DFT results

* bare TiN(100) surface, tetrakis(dimethylamido)hafnium adsorbed on a full inhibitor layer of butanal (bound by butanal → C4H7O* + ½ H2; 5.6 per nm²), less one molecule per cell,, 1.78 nm² periodic slab model: rev-vdW-DF2//r²SCAN+rVV10 (remark: not checked against measurements) molecular adsorption energy (negative if bound) -0.66 eV
* CH$_{2}$CO* fragmentation step giving CH$_{2}$* + CO* on an Rh(111) slab: rev-vdW-DF2 (remark: this method missed its lab check) activation barrier from the adsorbed reactant 0.52 eV, energy of the transition state relative to the gas-phase reactant -1.26 eV
* gas-phase dissociative ionization e⁻ + BuPO3H2 → CH3CH2CH2CH2PO2OH⁺ (rearranged) + H + 2 e⁻, parent molecule: butylphosphonic acid: PBE0-D3(BJ)//ωB97X-D3(BJ) (remark: not checked against measurements) thermochemical threshold energy at 0 K 12.18 eV
* gaseous Ta(CH3)3Cl2, 10 Pa in a N$_{2}$ background of 100 Pa: unimolecular rate theory on r²SCAN-D4//PBE0-D3(BJ) (remark: the same calculation in ωB97M-V missed its lab check on main-group rates; faster routes may be missing) log10 of the total one-step unimolecular decomposition rate in s⁻¹ (100 °C) -8.2, log10 of the total one-step unimolecular decomposition rate in s⁻¹ (200 °C) -3.6, log10 of the total one-step unimolecular decomposition rate in s⁻¹ (300 °C) -0.5, log10 of the total one-step unimolecular decomposition rate in s⁻¹ (400 °C) 1.7, temperature at which the total one-step unimolecular decomposition rate reaches 0.01 s⁻¹ 245 °C
* gas-phase reaction ScBr3 + NH3 → ScBr2(NH2) + HBr: ωB97M(2)//PBE0-D3(BJ) (remark: not checked against measurements) reaction enthalpy at 298 K 92.8 kJ/mol
* Si(111) with one H on each top Si atom, etch step (*Si)GeBr3 → *SiBr + GeBr2(g) (GeBr2 leaving), in-plane supercell area: 1.15 nm2: r²SCAN+rVV10 (remark: not checked against measurements) reaction energy (to the adsorbed products, before desorption) 0.42 eV
* an isolated pair of neutral Na and S atoms, lowest electronic state found, head-on collision, by centre-of-mass energy: scalar-relativistic PBE0 (remark: not checked against measurements) distance of closest approach (at 1 eV) 1.743 Å, distance of closest approach (at 3 eV) 1.623 Å, distance of closest approach (at 10 eV) 1.384 Å, distance of closest approach (at 30 eV) 1.084 Å, distance of closest approach (at 100 eV) 0.798 Å, distance of closest approach (at 300 eV) 0.590 Å
* P substituting for one Ta atom at a depth of 1.2 Å in Si-terminated TaSi$_{2}$(10$\bar{1}$2), P moves off-site on relaxation: rev-vdW-DF2 (remark: metastable, as the impurity lies lower away from the site) height of P above the clean surface's top atoms -0.20 Å, displacement of P from the lattice site 1.65 Å, distance from P to the nearest Si 2.26 Å, distance from P to the nearest Ta 2.58 Å, Bader charge of P -0.80 e, largest displacement of a host atom 0.90 Å